Relaxed structures from a DFT study of a Si dangling bond (backed by two Si and one Ge, a model of the Pb1 centre) near the interface of SiO2 on Si0.75Ge0.25(001) strained to Si

They can include metastable forms and reference structures, such as a clean host or a free molecule. Learned potentials proposed many of the starting structures, and made any amorphous part.

A reaction's end (Ge20H8NO69Si113, net moment 1 μB), relaxed in r2SCAN:
211
Lattice="10.8886 0 0 0 10.8886 0 0.5327 0.1803 30.2467" pbc="T T T"
O 2.818 8.21 0.14
O 8.333 2.72 0.241
Si 4.411 4.13 0.635
Si 1.658 7.116 0.585
Si 3.942 9.331 0.614
Si 1.286 1.301 0.707
Si 9.149 9.117 0.738
Si 7.255 1.577 0.757
Si 9.445 3.793 0.829
Si 7.458 7.392 0.751
Si 2.813 5.428 1.837
Si 5.584 8.216 1.932
Si 2.832 0.052 1.957
Si 5.689 2.783 2.049
Si 8.324 5.537 1.959
Si 0.1 8.216 1.959
Si 8.296 10.861 2.089
Si 0.049 2.625 2.174
Si 4.206 6.788 3.249
Si 4.218 1.415 3.315
Si 1.503 4.086 3.313
Si 1.475 9.567 3.332
Si 7.005 4.164 3.392
Si 9.703 6.818 3.368
Si 6.854 9.563 3.399
Si 9.616 1.29 3.513
Si 2.872 8.184 4.645
Si 2.878 2.771 4.701
Ge 5.534 5.458 4.735
Si 8.297 8.198 4.702
Ge 5.509 0.033 4.781
Si 8.313 2.767 4.774
Ge 0.14 5.422 4.755
Ge 0.128 10.831 4.832
Ge 1.523 1.404 6.142
Si 4.191 4.089 6.147
Ge 1.536 6.847 6.122
Ge 6.944 6.851 6.137
Si 4.154 9.511 6.133
Ge 6.93 1.422 6.169
Si 9.662 4.069 6.175
Si 9.611 9.488 6.181
Si 11.015 2.73 7.548
Si 5.546 2.768 7.543
Si 8.3 5.44 7.516
Si 2.867 5.456 7.531
Si 5.541 8.203 7.52
Si 11.002 8.163 7.525
Si 2.845 10.883 7.528
Si 8.291 10.895 7.537
Si 4.186 1.39 8.869
Si 9.637 1.375 8.91
Si 1.511 4.075 8.882
Si 6.943 4.095 8.896
Si 4.201 6.838 8.903
Si 9.647 6.802 8.877
Si 1.473 9.523 8.883
Si 6.912 9.545 8.886
Si 8.286 8.173 10.216
Si 2.877 2.748 10.263
Si 8.298 2.755 10.281
Ge 5.564 5.448 10.291
Ge 10.997 5.404 10.258
Si 2.844 8.205 10.268
Ge 5.527 10.918 10.269
Ge 10.987 10.861 10.296
Ge 1.525 1.381 11.67
Ge 6.902 1.423 11.699
Si 4.209 4.074 11.694
Si 9.646 4.074 11.698
Ge 1.506 6.787 11.659
Ge 6.968 6.844 11.696
Si 9.585 9.474 11.652
Si 4.16 9.573 11.675
Si 11.029 2.728 13.039
Si 10.916 8.074 12.997
Si 5.547 8.247 13.001
Si 8.233 10.842 13.003
Si 5.541 2.788 13.147
Si 2.895 5.438 13.072
Si 8.322 5.44 13.095
Si 2.845 10.907 13.119
Si 9.617 1.314 14.278
Si 1.395 9.417 14.273
Si 1.528 4.061 14.409
Si 4.251 6.898 14.374
Si 6.869 9.549 14.431
Si 4.187 1.422 14.531
Si 6.966 4.146 14.502
Si 9.632 6.786 14.522
Si 10.904 10.732 15.573
Si 8.371 2.684 15.714
Si 2.771 8.174 15.686
Ge 5.757 5.75 15.839
Si 8.262 8.243 15.803
Si 3.034 2.978 15.896
Ge 11.051 5.366 15.862
Ge 5.554 10.929 15.914
O 1.187 0.735 16.301
Si 10.138 3.499 17.036
Si 7.279 1.193 17.141
Si 4.178 4.616 17.057
Si 1.779 6.588 17.104
Si 3.909 9.631 17.092
Si 9.404 9.788 17.095
Si 0.894 1.89 17.405
O 2.38 2.559 17.395
Ge 6.89 7.234 17.471
O 3.023 5.649 17.618
O 8.358 10.943 17.644
H 2.998 10.547 17.826
O 4.925 3.95 18.342
O 6.811 2.067 18.446
O 1.065 7.236 18.42
O 9.985 9.028 18.434
Si 5.288 8.583 18.599
N 9.973 3.721 18.734
O 0.458 1.129 18.772
Si 6.253 3.444 19.094
H 1.513 4.35 19.102
O 7.417 4.578 19.12
H 10.114 4.623 19.154
O 9.525 6.49 19.159
Si 10.606 7.717 19.162
H 9.302 3.178 19.255
Si 7.929 6.114 19.359
O 5.901 9.868 19.441
O 4.729 7.541 19.752
Si 10.992 1.186 20.344
O 5.834 3.136 20.608
O 9.38 1.129 20.661
O 11.022 8.117 20.671
O 4.67 0.802 21.043
O 0.701 2.524 20.986
O 7.735 6.383 20.965
Si 5.644 10.41 20.951
O 0.744 10.726 20.989
O 3.273 2.979 21.277
Si 4.543 7.672 21.363
Si 4.732 2.357 21.488
O 7.069 10.869 21.532
Si 10.952 9.411 21.64
O 1.571 4.938 21.688
O 3.023 7.253 21.725
Si 8.62 0.251 21.813
Si 1.797 3.318 21.848
O 4.927 9.2 21.772
O 9.379 9.713 21.909
O 5.505 6.676 22.186
Si 7.01 6.142 22.403
Si 2.337 6.055 22.574
O 7.013 4.579 22.854
O 5.253 2.543 23.012
O 0.813 9.123 23.03
O 8.735 1.018 23.224
O 3.503 5.242 23.349
O 1.573 2.807 23.361
O 7.681 7.001 23.602
O 1.369 6.666 23.707
Si 6.243 3.53 23.835
H 2.019 3.248 24.092
Si 0.672 8.032 24.21
O 10.021 7.71 24.473
Si 8.122 1.234 24.698
O 7.251 2.599 24.684
O 5.381 4.396 24.9
Si 3.953 5.138 24.888
Si 8.572 7.228 24.934
O 7.22 10.825 25.119
O 4.066 6.602 25.548
O 2.787 4.225 25.56
O 1.336 8.591 25.554
O 9.367 1.445 25.708
O 8.688 5.821 25.745
O 7.98 8.395 25.9
O 5.461 8.857 25.932
H 2.804 10.597 26.042
Si 6.905 9.588 26.132
O 0.773 2.723 26.384
Si 4.567 7.691 26.641
Si 2.145 9.444 26.663
Si 10.171 2.25 26.849
Si 2.05 3.593 26.852
O 9.352 3.614 27.193
Si 8.963 5.192 27.213
O 3.274 8.431 27.28
O 3.116 2.633 27.589
O 6.94 10.222 27.63
O 5.278 4.183 27.652
O 5.427 6.863 27.749
O 1.643 4.814 27.818
O 1.115 9.98 27.793
O 10.183 6.037 27.898
O 5.38 1.475 27.964
O 10.356 1.204 28.08
O 7.608 5.358 28.072
Si 4.572 2.843 28.253
Si 6.024 5.469 28.329
Si 6.162 0.258 28.708
Si 0.578 5.558 28.775
Si 11.028 10.792 28.795
O 9.919 9.77 29.405
O 1.367 6.769 29.499
O 5.113 10.212 29.518
H 7.709 7.339 29.562
O 7.227 0.956 29.696
O 4.432 3.134 29.842
O 10.913 4.483 29.839
O 5.757 5.395 29.934
H 2.345 2.433 29.973
O 0.953 0.378 30.104

A reaction's end (Ge20H8NO69Si113, net moment 1 μB), relaxed in r2SCAN:
211
Lattice="10.8886 0 0 0 10.8886 0 0.5327 0.1803 30.2467" pbc="T T T"
O 2.803 8.229 0.133
O 8.316 2.739 0.234
Si 4.413 4.123 0.65
Si 1.646 7.133 0.58
Si 3.927 9.348 0.611
Si 1.285 1.321 0.706
Si 7.451 7.412 0.745
Si 9.148 9.13 0.74
Si 7.25 1.589 0.76
Si 9.429 3.812 0.819
Si 2.806 5.441 1.822
Si 5.576 8.237 1.921
Si 2.829 0.075 1.956
Si 8.316 5.559 1.952
Si 0.097 8.236 1.962
Si 5.691 2.791 2.064
Si 8.297 10.879 2.085
Si 0.038 2.646 2.161
Si 4.197 6.809 3.234
Si 4.212 1.433 3.318
Si 1.494 4.108 3.299
Si 1.469 9.595 3.33
Si 7.001 4.19 3.39
Si 9.695 6.84 3.361
Si 6.846 9.585 3.388
Si 9.61 1.316 3.506
Si 2.868 8.21 4.631
Si 2.869 2.799 4.689
Ge 0.136 5.448 4.741
Ge 5.528 5.488 4.724
Si 8.291 8.224 4.689
Ge 5.507 0.055 4.774
Si 8.31 2.795 4.767
Ge 0.124 10.864 4.827
Ge 1.515 1.444 6.136
Si 4.182 4.12 6.132
Ge 1.529 6.877 6.105
Ge 6.937 6.882 6.126
Si 4.149 9.538 6.12
Ge 6.924 1.45 6.154
Si 9.659 4.102 6.161
Si 9.603 9.519 6.166
Si 5.538 2.799 7.522
Si 11.012 2.779 7.541
Si 2.861 5.491 7.513
Si 8.298 5.473 7.498
Si 5.539 8.238 7.508
Si 10.997 8.196 7.505
Si 2.84 10.916 7.508
Si 8.287 10.93 7.521
Si 4.176 1.427 8.846
Si 9.632 1.417 8.886
Si 1.503 4.132 8.878
Si 6.939 4.126 8.868
Si 9.645 6.837 8.857
Si 4.194 6.874 8.88
Si 1.468 9.559 8.859
Si 6.91 9.582 8.872
Ge 5.519 0.072 10.243
Si 2.867 2.789 10.238
Si 2.839 8.244 10.244
Si 8.293 8.211 10.194
Si 8.293 2.792 10.257
Ge 5.562 5.483 10.254
Ge 10.998 5.472 10.267
Ge 10.986 10.909 10.262
Ge 1.516 1.425 11.646
Si 9.588 9.532 11.618
Si 4.152 9.612 11.643
Ge 6.891 1.463 11.672
Si 4.2 4.121 11.654
Si 9.642 4.111 11.67
Ge 1.497 6.88 11.678
Ge 6.965 6.876 11.655
Si 11.006 2.753 13.016
Si 2.89 5.478 13.035
Si 10.94 8.228 13.024
Si 5.546 8.282 12.951
Si 8.216 10.869 12.964
Si 5.528 2.835 13.106
Si 8.323 5.484 13.054
Si 2.848 10.955 13.087
Si 9.593 1.323 14.244
Si 4.254 6.939 14.321
Si 1.526 4.085 14.358
Si 6.957 4.181 14.449
Si 9.627 6.875 14.439
Si 1.398 9.589 14.368
Si 6.868 9.56 14.394
Si 4.194 1.448 14.486
Si 2.817 8.246 15.643
Si 8.333 2.698 15.659
Ge 11.049 5.471 15.732
Si 10.889 10.917 15.709
Si 3.014 2.976 15.844
Ge 5.762 5.793 15.782
Si 8.255 8.259 15.781
Ge 5.57 10.953 15.86
O 0.834 1.155 16.502
Si 9.972 3.74 16.906
Si 4.19 4.624 16.964
Si 1.795 6.649 16.993
Si 7.275 1.19 17.12
Si 3.968 9.655 17.079
Si 9.393 9.784 17.096
O 2.417 2.627 17.358
O 2.984 5.629 17.521
Ge 6.925 7.187 17.469
O 8.331 10.929 17.648
Si 0.807 2.341 17.704
H 3.019 10.579 17.765
O 4.98 4.032 18.271
O 6.718 2.007 18.423
O 1.08 7.212 18.355
O 9.934 8.941 18.415
H 1.5 4.671 18.581
Si 5.314 8.547 18.596
O 11.212 1.356 18.934
Si 6.249 3.418 19.056
N 1.193 3.836 19.067
O 7.527 4.433 19.119
O 9.595 6.336 19.111
Si 10.6 7.629 19.105
Si 8 5.99 19.322
O 5.939 9.784 19.5
H 2.015 3.551 19.596
H 0.463 4.1 19.718
O 4.663 7.5 19.7
Si 10.869 1.135 20.477
O 5.713 3.147 20.547
O 11.008 8.004 20.625
O 9.262 1.015 20.751
O 7.763 6.314 20.917
O 0.654 10.621 20.943
O 4.676 0.754 21.026
Si 5.597 10.32 20.994
O 0.561 2.376 21.338
O 3.169 2.837 21.305
Si 4.48 7.588 21.313
Si 4.691 2.309 21.465
Si 10.903 9.288 21.6
O 2.985 7.068 21.673
O 4.777 9.13 21.75
O 6.99 10.716 21.698
O 1.512 4.757 21.911
O 9.325 9.546 21.892
Si 8.56 10.974 21.89
Si 1.767 3.139 22.086
O 5.513 6.643 22.112
Si 7.015 6.106 22.348
Si 2.34 5.947 22.648
O 6.998 4.547 22.811
O 5.232 2.526 22.976
O 0.797 9.021 22.979
O 8.787 0.817 23.305
O 3.558 5.183 23.386
O 1.759 2.601 23.593
O 7.676 6.963 23.56
Si 6.252 3.489 23.795
O 1.429 6.629 23.786
Si 0.669 7.99 24.211
H 2.203 3.107 24.284
O 10.022 7.636 24.461
O 7.29 2.549 24.593
Si 8.135 1.178 24.727
O 5.424 4.324 24.913
Si 4.008 5.089 24.927
Si 8.553 7.194 24.904
O 7.184 10.825 25.187
O 1.296 8.626 25.537
O 2.828 4.199 25.607
O 4.127 6.558 25.566
O 9.366 1.439 25.741
O 8.647 5.795 25.732
O 7.965 8.374 25.86
O 5.446 8.845 25.974
H 2.832 10.575 26.05
Si 6.897 9.56 26.165
O 0.771 2.743 26.426
Si 4.559 7.668 26.667
Si 2.135 9.437 26.657
Si 10.168 2.256 26.875
Si 2.06 3.592 26.898
O 9.333 3.612 27.202
Si 8.952 5.192 27.206
O 3.233 8.382 27.263
O 3.12 2.621 27.629
O 5.279 4.184 27.667
O 6.952 10.177 27.671
O 1.666 4.831 27.844
O 5.413 6.864 27.795
O 1.116 9.991 27.787
O 5.405 1.472 27.948
O 10.191 6.04 27.855
O 10.358 1.215 28.107
O 7.61 5.373 28.082
Si 4.59 2.832 28.266
Si 6.027 5.468 28.352
Si 6.167 0.251 28.714
Si 0.569 5.577 28.768
Si 11.037 10.797 28.802
O 9.928 9.775 29.406
O 1.339 6.798 29.497
O 5.088 10.23 29.512
H 7.707 7.362 29.554
O 7.22 0.955 29.707
O 10.886 4.505 29.822
O 4.461 3.112 29.856
H 2.338 2.458 29.974
O 5.773 5.383 29.955
O 0.973 0.379 30.104

A reaction's end (Ge20H8NO69Si113, net moment 1 μB), relaxed in r2SCAN:
211
Lattice="10.8886 0 0 0 10.8886 0 0.5327 0.1803 30.2467" pbc="T T T"
O 2.813 8.229 0.125
O 8.331 2.74 0.222
Si 4.393 4.136 0.641
Si 1.653 7.136 0.575
Si 3.937 9.345 0.615
Si 1.29 1.309 0.702
Si 7.256 1.598 0.747
Si 7.453 7.409 0.747
Si 9.145 9.128 0.737
Si 9.444 3.81 0.819
Si 2.802 5.447 1.83
Si 5.58 8.234 1.927
Si 2.837 0.073 1.956
Si 5.69 2.801 2.044
Si 8.325 5.556 1.95
Si 0.098 8.238 1.954
Si 8.293 10.881 2.075
Si 0.048 2.64 2.158
Si 4.199 6.811 3.239
Si 4.218 1.441 3.311
Si 1.497 4.106 3.301
Si 1.473 9.594 3.327
Si 7.002 4.19 3.382
Si 9.7 6.843 3.358
Si 6.851 9.586 3.388
Si 9.609 1.315 3.499
Si 2.87 8.21 4.63
Si 2.877 2.801 4.687
Ge 0.136 5.447 4.739
Ge 5.532 5.487 4.724
Si 8.297 8.227 4.685
Ge 5.508 0.057 4.769
Si 8.31 2.795 4.757
Ge 0.123 10.865 4.822
Ge 1.517 1.447 6.134
Si 4.187 4.12 6.136
Ge 1.535 6.874 6.107
Ge 6.944 6.887 6.127
Si 4.15 9.538 6.117
Ge 6.929 1.45 6.153
Si 9.656 4.099 6.155
Si 9.608 9.518 6.168
Si 5.541 2.796 7.522
Si 11.007 2.783 7.537
Si 2.866 5.488 7.518
Si 8.3 5.466 7.493
Si 5.537 8.239 7.507
Si 10.998 8.193 7.504
Si 2.836 10.908 7.5
Si 8.291 10.927 7.52
Si 4.169 1.422 8.832
Si 9.629 1.427 8.881
Si 1.5 4.131 8.878
Si 6.948 4.121 8.867
Si 9.645 6.832 8.851
Si 4.194 6.879 8.886
Si 1.476 9.55 8.858
Si 6.913 9.581 8.87
Ge 5.501 0.064 10.23
Si 2.866 2.781 10.222
Ge 5.566 5.476 10.248
Si 8.292 8.199 10.177
Ge 10.985 10.907 10.244
Si 8.292 2.79 10.26
Ge 10.999 5.474 10.266
Si 2.842 8.245 10.252
Ge 1.529 1.41 11.636
Si 4.196 4.111 11.635
Si 9.585 9.524 11.587
Ge 6.856 1.468 11.663
Si 9.651 4.108 11.673
Ge 1.503 6.877 11.695
Ge 6.968 6.875 11.657
Si 4.156 9.611 11.66
Si 8.161 10.819 12.894
Si 11.022 2.742 12.997
Si 2.907 5.45 13.03
Si 5.538 8.263 12.964
Si 10.939 8.264 13.005
Si 5.478 2.832 13.108
Si 8.332 5.479 13.053
Si 2.863 10.959 13.103
Si 9.558 1.271 14.112
Si 4.251 6.91 14.338
Si 1.587 4.035 14.358
Si 6.93 4.17 14.419
Si 9.644 6.905 14.411
Si 6.877 9.534 14.4
Si 1.428 9.578 14.378
Si 4.171 1.465 14.544
Si 8.306 2.613 15.538
Ge 0.29 5.533 15.629
Si 10.795 10.866 15.59
Si 2.817 8.212 15.672
Ge 5.745 5.753 15.808
Si 8.255 8.231 15.803
Ge 5.579 10.94 15.859
Si 3.002 2.982 15.958
O 0.501 1.352 16.325
Si 9.629 4.14 16.641
Si 7.288 1.183 17.108
Si 4.206 4.622 17.08
Si 1.828 6.629 17.087
Si 3.972 9.648 17.072
Si 9.392 9.767 17.097
H 8.658 5.055 17.258
O 2.283 2.62 17.495
Ge 6.911 7.171 17.507
O 2.998 5.613 17.635
Si 0.828 2.004 17.724
H 3.012 10.584 17.737
O 8.378 10.958 17.652
N 10.521 3.355 18.107
O 6.835 2.07 18.405
O 5.053 4.064 18.369
O 1.081 7.22 18.411
O 9.961 8.974 18.435
H 10.99 4.102 18.626
Si 5.312 8.569 18.61
H 9.803 3.004 18.748
O 0.527 0.977 18.912
Si 6.333 3.433 19.119
O 9.614 6.396 19.216
Si 10.625 7.685 19.17
O 7.613 4.445 19.26
Si 8.013 6.038 19.411
O 5.947 9.829 19.476
O 4.668 7.555 19.744
Si 11.033 1.105 20.488
O 5.847 3.075 20.6
O 9.421 1.063 20.726
O 11.063 8.125 20.667
O 0.703 2.55 20.925
O 7.777 6.373 20.999
Si 5.67 10.362 20.982
O 4.689 0.75 21.062
O 0.801 10.706 21.194
O 3.277 2.912 21.26
Si 4.532 7.646 21.36
Si 4.747 2.309 21.49
O 1.615 4.918 21.634
O 7.089 10.828 21.579
Si 10.974 9.344 21.724
Si 1.818 3.306 21.832
O 3.014 7.247 21.761
O 4.953 9.154 21.802
Si 8.637 0.188 21.874
O 9.397 9.65 21.961
O 5.493 6.606 22.125
Si 7 6.11 22.407
Si 2.349 6.018 22.578
O 7.015 4.544 22.847
O 5.25 2.516 23.013
O 0.818 9.011 23.107
O 8.772 0.974 23.266
O 1.544 2.788 23.33
O 3.517 5.194 23.334
O 7.601 6.978 23.635
O 1.357 6.557 23.726
Si 6.246 3.501 23.837
H 1.979 3.201 24.085
Si 0.641 7.901 24.264
O 9.981 7.582 24.445
Si 8.13 1.209 24.728
O 7.259 2.572 24.677
O 5.385 4.365 24.899
Si 3.957 5.109 24.884
Si 8.523 7.18 24.954
O 7.22 10.804 25.126
O 2.781 4.205 25.545
O 4.073 6.582 25.524
O 1.257 8.427 25.641
O 9.366 1.428 25.741
O 8.615 5.778 25.768
O 7.989 8.383 25.907
O 5.466 8.837 25.919
H 2.718 10.479 25.918
Si 6.905 9.57 26.145
O 0.767 2.729 26.379
Si 4.574 7.669 26.626
Si 2.108 9.366 26.655
Si 10.178 2.244 26.872
Si 2.046 3.595 26.854
O 9.347 3.598 27.212
Si 8.948 5.173 27.237
O 3.28 8.403 27.267
O 3.114 2.636 27.585
O 5.28 4.179 27.649
O 6.933 10.213 27.634
O 5.445 6.848 27.723
O 1.645 4.829 27.803
O 1.127 9.969 27.789
O 10.183 6.036 27.869
O 5.375 1.474 27.952
O 10.387 1.202 28.096
O 7.612 5.336 28.121
Si 4.57 2.841 28.256
Si 6.023 5.46 28.34
Si 6.16 0.264 28.709
Si 0.577 5.573 28.763
Si 11.047 10.78 28.804
O 9.926 9.767 29.397
O 1.363 6.789 29.481
O 5.108 10.224 29.516
H 7.7 7.361 29.557
O 7.228 0.976 29.681
O 4.427 3.136 29.84
O 10.908 4.499 29.821
H 2.327 2.434 29.948
O 5.728 5.409 29.934
O 0.978 0.357 30.108

A reaction's end (Ge20H8NO69Si113, net moment 1 μB), relaxed in r2SCAN:
211
Lattice="10.8886 0 0 0 10.8886 0 0.5327 0.1803 30.2467" pbc="T T T"
O 2.808 8.215 0.137
O 8.322 2.725 0.237
Si 4.408 4.122 0.641
Si 1.65 7.119 0.582
Si 3.932 9.334 0.614
Si 1.284 1.304 0.707
Si 7.45 7.397 0.747
Si 9.144 9.118 0.738
Si 7.249 1.579 0.759
Si 9.434 3.798 0.823
Si 2.807 5.429 1.83
Si 5.576 8.221 1.927
Si 2.828 0.059 1.958
Si 8.316 5.543 1.956
Si 0.094 8.219 1.959
Si 5.685 2.782 2.056
Si 8.292 10.864 2.087
Si 0.041 2.63 2.166
Si 4.197 6.793 3.242
Si 4.211 1.419 3.319
Si 1.495 4.091 3.306
Si 1.468 9.574 3.33
Si 6.998 4.171 3.39
Si 9.695 6.823 3.365
Si 6.846 9.568 3.395
Si 9.609 1.298 3.508
Si 2.865 8.19 4.638
Si 2.869 2.779 4.698
Ge 0.134 5.428 4.749
Ge 5.526 5.467 4.73
Si 8.289 8.205 4.697
Ge 5.503 0.038 4.779
Si 8.307 2.775 4.769
Ge 0.121 10.841 4.827
Ge 1.512 1.415 6.139
Si 4.182 4.099 6.142
Ge 1.528 6.856 6.114
Ge 6.935 6.859 6.132
Si 4.146 9.518 6.127
Ge 6.923 1.431 6.162
Si 9.655 4.077 6.168
Si 9.602 9.499 6.175
Si 11.005 2.743 7.546
Si 5.539 2.778 7.534
Si 8.293 5.447 7.506
Si 2.857 5.468 7.525
Si 5.533 8.212 7.515
Si 10.995 8.174 7.515
Si 2.837 10.892 7.519
Si 8.283 10.907 7.531
Si 4.176 1.403 8.857
Si 9.626 1.389 8.906
Si 1.5 4.091 8.877
Si 6.939 4.103 8.886
Si 9.639 6.813 8.861
Si 4.191 6.85 8.896
Si 1.465 9.535 8.874
Si 6.904 9.557 8.878
Si 8.283 8.184 10.2
Si 2.867 2.762 10.251
Si 8.286 2.765 10.282
Ge 10.986 5.424 10.252
Ge 5.559 5.457 10.273
Si 2.835 8.22 10.262
Ge 5.517 10.934 10.256
Ge 10.98 10.875 10.284
Si 9.578 9.489 11.635
Ge 1.512 1.4 11.659
Ge 6.882 1.433 11.698
Si 4.204 4.087 11.676
Si 9.638 4.091 11.692
Ge 1.493 6.81 11.656
Ge 6.96 6.856 11.674
Si 4.149 9.595 11.664
Si 11.022 2.746 13.033
Si 2.891 5.45 13.047
Si 10.911 8.111 12.996
Si 5.546 8.267 12.973
Si 8.226 10.85 12.987
Si 5.519 2.802 13.145
Si 8.305 5.456 13.079
Si 2.835 10.933 13.11
Si 9.585 1.347 14.256
Si 4.242 6.921 14.335
Si 1.388 9.462 14.283
Si 1.535 4.077 14.395
Si 6.865 9.553 14.415
Si 4.162 1.441 14.54
Si 6.959 4.147 14.484
Si 9.618 6.807 14.495
Si 10.863 10.775 15.561
Si 8.4 2.745 15.713
Si 2.795 8.211 15.665
Ge 11.052 5.402 15.806
Ge 5.726 5.756 15.796
Si 8.238 8.231 15.804
Si 3.004 2.992 15.932
Ge 5.568 10.953 15.882
O 1.057 0.827 16.358
Si 1.778 6.626 17.045
Si 7.282 1.234 17.098
Si 10.099 3.671 17.131
Si 4.173 4.641 17.063
Si 3.94 9.657 17.078
Si 9.369 9.805 17.065
Si 0.786 1.992 17.447
O 2.294 2.63 17.425
Ge 6.865 7.191 17.462
O 2.964 5.63 17.63
O 8.34 10.969 17.616
H 3.012 10.577 17.789
O 6.745 2.051 18.413
O 5.001 4.071 18.354
O 1.041 7.272 18.363
O 9.975 9.091 18.427
Si 5.289 8.568 18.593
H 1.329 4.465 18.822
O 0.407 1.26 18.852
N 11.217 4.337 18.959
Si 6.305 3.452 19.08
O 7.571 4.489 19.124
O 9.519 6.532 19.121
Si 10.595 7.769 19.117
H 10.805 5.227 19.206
Si 7.947 6.071 19.336
O 5.935 9.819 19.463
O 4.683 7.532 19.731
H 11.1 3.732 19.765
Si 10.958 1.147 20.414
O 5.839 3.153 20.588
O 11.03 8.101 20.638
O 9.356 1.07 20.717
O 7.737 6.352 20.94
O 4.712 0.791 21.02
Si 5.645 10.367 20.962
O 0.746 10.685 20.995
O 0.663 2.476 21.118
O 3.268 2.919 21.262
Si 4.515 7.645 21.343
Si 4.757 2.345 21.464
Si 10.96 9.362 21.645
O 7.06 10.779 21.603
O 3.005 7.187 21.715
O 1.575 4.854 21.757
O 4.867 9.179 21.762
Si 8.611 0.178 21.863
Si 1.833 3.241 21.936
O 9.391 9.65 21.94
O 5.505 6.666 22.154
Si 7.009 6.132 22.38
Si 2.347 6.005 22.604
O 7.013 4.574 22.848
O 5.262 2.539 22.993
O 0.84 9.06 23.021
O 8.754 0.951 23.265
O 1.689 2.705 23.442
O 3.533 5.213 23.364
O 7.679 6.995 23.579
O 1.383 6.619 23.738
Si 6.253 3.518 23.826
H 2.126 3.166 24.168
Si 0.678 7.991 24.219
O 10.022 7.676 24.462
Si 8.123 1.213 24.721
O 7.269 2.585 24.663
O 5.399 4.366 24.911
Si 3.975 5.115 24.908
Si 8.564 7.215 24.919
O 7.201 10.824 25.147
O 2.802 4.208 25.575
O 4.084 6.582 25.559
O 1.325 8.568 25.561
O 9.365 1.433 25.732
O 8.667 5.81 25.736
O 7.978 8.389 25.881
O 5.457 8.845 25.947
H 2.803 10.572 26.031
Si 6.901 9.575 26.147
O 0.773 2.725 26.396
Si 4.565 7.678 26.655
Si 2.139 9.427 26.665
Si 10.172 2.249 26.864
Si 2.052 3.587 26.869
O 9.347 3.612 27.192
Si 8.958 5.191 27.207
O 3.264 8.411 27.283
O 3.117 2.624 27.601
O 6.943 10.199 27.647
O 5.278 4.179 27.657
O 1.649 4.815 27.826
O 5.425 6.857 27.766
O 1.11 9.978 27.787
O 10.187 6.038 27.873
O 5.388 1.468 27.956
O 10.363 1.209 28.098
O 7.609 5.358 28.075
Si 4.578 2.834 28.258
Si 6.026 5.462 28.34
Si 6.161 0.251 28.712
Si 0.572 5.563 28.769
Si 11.032 10.789 28.8
O 9.919 9.77 29.404
O 1.355 6.777 29.495
O 5.099 10.215 29.515
H 7.702 7.347 29.556
O 7.221 0.953 29.7
O 4.44 3.121 29.846
O 10.893 4.491 29.826
O 5.763 5.384 29.942
H 2.337 2.437 29.969
O 0.966 0.366 30.105
